Calculated properties

When an In atom (bonded to 5 O; to 4 O without the defect; 3.44 Å from the defect) at interstitial H (charge -1; as H on metal; nearest metals Zn at 1.7 Å, Zn at 1.7 Å, Ga at 2.8 Å, Zn at 3.0 Å and In at 3.1 Å) in amorphous InGaZnO_x (In/Ga/Zn molar ratio 5/1/6) is calculated with DFT (r2SCAN) (remark: not checked against measurements; a learned potential made the glass; usually not the lowest form at this charge; without the cell's charged background, about 0.2 eV higher per unit of positive charge; with the core hole its sign may differ), the initial-state contribution to the In 1s binding energy shift from the average over In atoms in the defect-free film is -0.14 eV and the initial-state indium 1s core-electron binding energy minus that of the same atom without the defect is -0.16 eV.